Calculated properties

At the r2SCAN level, ZnTiNb2O8 (space group C2/c, #15) shows a ΔE_f of -2.81 eV/atom.